DFT results

| compound | symmetry | case | method | result |
|---|---|---|---|---|
| C6H5ClN2 | P-1, no. 2 | - | rVV10 | minimum optical phonon frequency ω_min at the Γ point (imaginary modes negative) 42.02 cm^-1 |
| Ba2ULi2S5 | C2/m, no. 12 | - | DFT-PBEsol | bulk modulus K 42 GPa |
| W2MoS4Te2 | Cm, no. 8 | -2% [010] uniaxial strain | r2SCAN+D3(BJ) | orientationally averaged effective hole mass (harmonic average) 0.892 m₀; total energy per atom referenced to zero strain 5.263 meV per atom; stress along the uniaxial loading direction (positive for tension) -4.149 GPa |
| Ru2Pt7 | P-31m, no. 162 | - | rMS-RPBEl | DOS near EF (about ±0.2 eV) 1.410 states/eV per atom |
| CoNi7 | Fm-3m, no. 225 | - | DFT (LDA) | DOS near EF (about ±0.2 eV) 1.528 states/eV per atom; spin polarisation near the Fermi level -79.78 %; largest single-site spin moment (m_max) 1.604 μ_B |
| PdAgZnAl | P4/nmm | - | HSEsol | computed bandgap energy 0.0 eV |
| CdClI | C2/m, no. 12 | - | r2SCAN+rVV10 | computed bandgap energy 3.0 eV |
| SrMoS4 | I4_1/amd, no. 141 | - | DFT-HSE06 | computed bandgap energy 1.8 eV |
| Cd3S2Te | Cc, no. 9 | - | DFT-HSE06 | E_f -0.7 eV atom⁻¹ |
| Ba4BiO6 | R-3c | +2.4% biaxial strain in the (10-10) plane | DFT-HSE06 | DOS near EF (about ±0.4 eV) 0.227 states/eV per atom; total energy per atom referenced to zero strain 8.759 meV per atom; mean in-plane stress σ∥ (positive = tensile) 2.930 GPa |
| Cs2Ca2PAs | P4mm, no. 99 | - | DFT-r2SCAN | arithmetic mean of the Voigt and Reuss shear moduli 12.21 GPa; VRH Young's modulus 31.12 GPa; c11 48.88 GPa; c12 7.79 GPa; c13 14.78 GPa |
| Hf5C4O | R-3m, no. 166 | - | HSE12s | DOS near EF (about ±0.2 eV) 0.235 states/eV per atom |